{"compound": "InGaZnO4 (IGZO)", "space_group": "P2/m", "system": "F_O–N_O center, cation-ordered structure, lowest-energy configuration for each charge state", "method": "DD-r2SCAN", "remark": "not checked against measurements", "minimum principal component of the elastic dipole tensor for q = 0 (positive = expansive) [eV]": 2.1, "intermediate eigenvalue of the elastic dipole tensor in charge state 0 (positive for lattice expansion) [eV]": 3.2, "highest principal component of the elastic dipole tensor, P_max (charge state 0, positive for expansion of the host) [eV]": 5.6}
{"compound": "diamond cubic silicon", "space_group": "Fd-3m", "system": "In_Si–Si_i center, minimum-energy configuration at every charge state", "method": "r2SCAN meta-GGA", "minimum principal component of the elastic dipole tensor for q = 0 (positive = expansive) [eV]": 9.5, "intermediate eigenvalue of the elastic dipole tensor in charge state 0 (positive for lattice expansion) [eV]": 9.9, "highest principal component of the elastic dipole tensor, P_max (charge state 0, positive for expansion of the host) [eV]": 16.8}